First-principles data

Hf₂LiN₃ (#164); PBEsol; volume: 11.4 Å³ per atom